Computed values

* CuCaO2 (Cmmm, No. 65): PBEsol+U clamped-ion dielectric permittivity ε(∞) 7.28, ε0 − ε∞ 10.3, index of refraction 2.70, linear birefringence 0.953, normal-incidence reflectance below the band gap 0.211, electronic polarizability αe 7.53 Å³ per formula unit
* TaIn2BiO8 (Cmmm, No. 65): r²SCAN Bi a-axis RMS displacement at 298 K 0.054 angstrom, rms displacement of Bi along the b axis at 298 K 0.086 angstrom, rms thermal displacement of Bi atoms parallel to c at 298 K 0.055 angstrom, In a-axis RMS displacement at 298 K 0.069 angstrom, rms displacement of In along the b axis at 298 K 0.071 angstrom, rms thermal displacement of In atoms parallel to c at 298 K 0.056 angstrom
* Li4TiO4 (lithium orthotitanate) (Cmcm, No. 63): r²SCAN E above hull 0.0 meV atom⁻¹, energy of cohesion 5.07 eV/atom, crystal density 2.61 g cm⁻³
* MgHgSe2 (P21/m), at 300 K: r²SCAN+rVV10 wavenumber below which modes carry 50% of the heat in a polycrystal with 100 nm grains 45 cm⁻¹, wavenumber below which modes carry 90% of the heat in a polycrystal with 100 nm grains 151 cm⁻¹